DFT results

When Hf6PtSb2 [P-62m] is calculated with Ziman's formula (on r2SCAN's electron-phonon coupling, with PBEsol's spin-orbit correction), the (1/ρ)(dρ/dT) of the phonon-limited resistivity at room temperature in r2SCAN with any SOC correction is 0.347 % per K.
We ran Ziman's formula (on r2SCAN's electron-phonon coupling, with PBEsol's spin-orbit correction) on monoclinic WSc₂C₂ [#15] and found that its (1/ρ)(dρ/dT) of the phonon-limited resistivity at room temperature in r2SCAN with any SOC correction is 0.466 % per K.
We ran Ziman's formula (on r2SCAN's electron-phonon coupling, with PBEsol's spin-orbit correction) on cubic Zr₃HfC₄ [#221] and found that its (1/ρ)(dρ/dT) of the phonon-limited resistivity at room temperature in r2SCAN with any SOC correction is 0.507 % per K.
We ran Ziman's formula (on r2SCAN's electron-phonon coupling, with PBEsol's spin-orbit correction) on tetragonal AlW₂B₂ [#127] and found that its (1/ρ)(dρ/dT) of the phonon-limited resistivity at room temperature in r2SCAN with any SOC correction is 0.435 % per K.
We ran Ziman's formula (on r2SCAN's electron-phonon coupling, with PBEsol's spin-orbit correction) on Ti3Ta2C4 [C2/m] and found that its (1/ρ)(dρ/dT) of the phonon-limited resistivity at room temperature in r2SCAN with any SOC correction is 0.465 % per K.
We ran Ziman's formula (on r2SCAN's electron-phonon coupling, with PBEsol's spin-orbit correction) on hexagonal Hf₃CaN₄ [#194] and found that its (1/ρ)(dρ/dT) of the phonon-limited resistivity at room temperature in r2SCAN with any SOC correction is 0.413 % per K.
When Rh5Pt4 [I4/mmm] is calculated with Ziman's formula (on r2SCAN's electron-phonon coupling, with PBEsol's spin-orbit correction), the (1/ρ)(dρ/dT) of the phonon-limited resistivity at room temperature in r2SCAN with any SOC correction is 0.360 % per K.
We ran Ziman's formula (on r2SCAN's electron-phonon coupling, with PBEsol's spin-orbit correction) on hexagonal Hf₂Sc₃Sb₃ [#193] and found that its (1/ρ)(dρ/dT) of the phonon-limited resistivity at room temperature in r2SCAN with any SOC correction is 0.360 % per K.